Simulation summary

| Formula | Case | Theory | Remark | log10 of the W(110)/Si3N4 uptake rate ratio at 150 °C | log10 of the W(110)/Si3N4 uptake rate ratio at 250 °C | log10 of the W(110)/Si3N4 uptake rate ratio at 350 °C |
|---|---|---|---|---|---|---|
| clean W(110) vs. a-Si3N4 bearing 4.3 NH2/nm² and 4.3 NH/nm² | initial uptake of bis(ethylbenzene)molybdenum after the inhibitor butanal (100 Pa; a layer with a one-molecule gap in each cell wherever it stays), precursor at 10 Pa | transition-state theory on optB88-vdW//r2SCAN+rVV10 (no better than guessing on published processes) | r2SCAN+rVV10 missed its lab check on sticking probabilities; first steps on ideal surfaces, not a film's selectivity; one patch of a glass that a learned potential made; the slab has a lower form; this approach missed its lab check on selectivity; uptake on Si3N4 is rough; uptake on W(110) may be too high | 14.7 | 13.1 | 11.4 |